Simulation summary

r2SCAN+rVV10 run on HgCd3S4 in P-43m finished: bulk over shear modulus = 4.10, longitudinal sound speed = 3.89 km/s, transverse sound speed = 1.67 km/s, mean sound speed = 1.89 km/s, Debye temperature = 192 K, minimum lattice thermal conductivity = 0.47 W/(m K)
r2SCAN+rVV10 run on Na₂ZnPo₂ in Ibam finished: electron effective mass = 0.14 m_e
r²SCAN run on BaGa3 in P63/mmc finished: bulk modulus = 38 GPa
r²SCAN run on Dy3Cu3Sb4 in I-43d (remark: 4f levels left out) finished: gap slope with pressure = -1.4 meV/GPa, theoretical gap slope with log volume = 0.12 eV, theoretical least direct gap slope with log volume = -0.62 eV, hydrostatic bulk modulus = 84.6 GPa
r2SCAN+rVV10 run on Ca₅PbCl₁₂ in C2/m finished: mean Bader charge (Ca) = 1.60 e, mean Bader charge (Pb) = 1.32 e, mean Bader charge (Cl) = -0.78 e
r²SCAN run on La2Mg4RuPt in Amm2 finished: mean Bader basin volume (La) = 26.4 Å³, mean Bader basin volume (Mg) = 12.0 Å³, mean Bader basin volume (Ru) = 43.9 Å³, mean Bader basin volume (Pt) = 42.7 Å³
r²SCAN run on Ti₂NiRu in P4/mmm finished: quadrupole coupling size (Ni) = 4.93 MHz, highest NQR line (Ni) = 2.47 MHz, field gradient Vzz (Ru) = -1.95 ×10²¹ V/m², field gradient's asymmetry (Ru) = 0.15, quadrupole coupling size (Ru) = 21.6 MHz, highest NQR line (Ru) = 6.46 MHz
r2SCAN+U+rVV10 run on RbCaFe₂I₈ in P1 finished: volume = 41.0 Å³/atom
r²SCAN run on KCd(OCN)₃ in Pnma finished: distance to the next valence band = 0.00 eV
r2SCAN shifted to the HSE06 gap run on AgSnSbS₄ in Imma finished: refractive index at long wavelengths = 3.03, electronic permittivity = 9.20, refractive index at 589 nm = 3.15, birefringence at long wavelengths = 0.092, birefringence at 589 nm = 0.278, onset of direct absorption at 1 per μm = 1.55 eV
r²SCAN run on AgZnAl in Imm2 (remark: metallic, and in good metals electrons carry most of the heat) finished: bulk over shear modulus = 2.65, longitudinal sound speed = 4.51 km/s, transverse sound speed = 2.26 km/s, mean sound speed = 2.53 km/s, Debye temperature = 301 K, minimum lattice thermal conductivity = 0.80 W/(m K)
r2SCAN+rVV10 run on silicon(IV) selenide in I-42d finished: mean Bader charge (Si) = 2.18 e, mean Bader charge (Se) = -1.09 e
r2SCAN+rVV10 run on C6H13Cl2NO5 in P21 finished: electrons per atom (filled shells, N 2p) = 4.0, band centre from the valence band top (filled shells, N 2p) = -6.58 eV, electrons per atom (filled shells, Cl 3p) = 5.1, band centre from the valence band top (filled shells, Cl 3p) = -2.24 eV
r²SCAN run on PrCuSe2 in P21/c finished: field gradient Vzz (Cu) = 1.41 ×10²¹ V/m², field gradient's asymmetry (Cu) = 0.47, quadrupole coupling size (Cu) = 7.49 MHz, highest NQR line (Cu) = 3.88 MHz
r2SCAN+rVV10 run on Cs5AgAs2 in R-3m finished: theoretical least direct gap = 1.56 eV
r²SCAN run on L12 Pd3Au in Pm-3m finished: reflectance (450 nm) = 60 %, reflectance (550 nm) = 64 %, reflectance (633 nm) = 67 %, reflectance (650 nm) = 67 %